First-principles data

Compound; Space group; System; lab value; Theory; Remark; Calculated bandgap [eV]
antiperovskite Ca₃NBi; #221; -; -; HSEsol; -; 1.0
CaAl2HfO6; P4/mmm; -; -; HSE06@PBE; -; 4.0
Ti4ZnSnN2; P-6m2; -; -; PBE; -; 0.0
ordered In₀.₅Ga₀.₅P₀.₅As₀.₅; #25; (100)-plane biaxial strain: +1%; -; r2SCAN; -; 0.6
Ti₃Mo₃SiGe₂; #189; same cell size and shape as Ti₃Co₃SiGe₂; -; PBEsol; -; 0.0
BaSrHf2Pd4Bi4; R3m; -; -; PBE; -; 0.0
β-SnS; #63; under uniaxial strain of -0.8% in the [001] direction; unstrained SnS (Pnma): band gap 1.1 eV; rev-vdW-DF2; doubtful; 0.2
In₂GaP₃; #8; ordered Cm structure; -; PBE0; -; 2.4
BiSbS₃; -; two-dimensional (2D) nanosheet; -; HSE06@PBE; -; 2.0
Cu₂NF; #115; at 10 GPa; -; WC; -; 0.0
ordered AlAs₀.₂₅P₀.₂₅Sb₀.₅; #6; -; -; HSE06@PBE; -; 1.3
ordered Mg₀.₇₅Zn₀.₂₅Se; #123; -; -; HSE06@PBE; -; 1.2
PtCu5; C2/m; -0.5% uniaxial strain along [001]; -; LDA; -; 0.0
ordered W₀.₂₅Mo₀.₇₅S₂; #25; (010)-plane biaxial strain: +1%; -; HSE06@PBE; -; 1.3
TaSbMo2O11; R3m; -; -; PBEsol+U; -; 2.9
Rb₂CdF₂Cl₂; #123; -; -; r2SCAN+D3(BJ); -; 4.1
SnZnO₂; #8; at 12 GPa; -; HSE06; -; 1.5
ordered Hf₀.₇₅Zr₀.₂₅O₂; #115; -; -; RPBE; -; 4.5
Ge2BiGaS5; P3m1; -; -; GW (G0W0 from PBE); -; 0.7
ordered Ga₀.₅Al₀.₅Sb₀.₇₅P₀.₂₅; #156; (0001)-plane biaxial strain: +3%; -; PBE; -; 0.0
CaPbHf₂O₆; #38; at 5 GPa; -; r2SCAN; -; 3.6
NiCr₂O₄; #227; (001)-plane biaxial strain: +4.5%, cell clamped out of plane; unstrained NiCr2O4 (spinel, Fd-3m): optical gap 1.8 eV (ceramic, 298 K, direct-transition plot, UV-Vis absorption); PBEsol; -; 0.0
LaPt₂GeSn; #25; -; -; PBEsol; -; 0.0
VW₂NbS₈; #25; (010)-plane biaxial strain: -1.6%; -; PBE+D3(BJ); -; 0.0
MnBi2Se2Te2; R3m; -1% biaxial strain in the (0001) plane; -; rev-vdW-DF2; -; 0.5
ordered Pd₂Si₀.₅Ge₀.₅; #187; -; -; PBE; -; 0.0
ordered InGa₀.₅Al₀.₅Se₃; #146; -; -; LDA; -; 0.0
GeC7; P-43m; -; -; GW (G0W0 from PBEsol); -; 3.5
WGeSi; #8; under uniaxial strain of +2% in the [010] direction; -; AM05; -; 0.0
ordered Sn₀.₃₁₂₅Ge₀.₆₈₇₅; #6; -; -; HSE06; doubtful: the step to a band edge, which was taken from another method's bands, may not hold here; 0.0
InAlGe; P63/mmc; at 6 GPa; -; PBE; -; 0.0
InScO3; P3m1; -1.2% biaxial strain in the (11-20) plane; -; PBEsol; -; 2.2